- Sc₂Ga (I4/mmm, #139): GGA-PBEsol bulk modulus K 73 GPa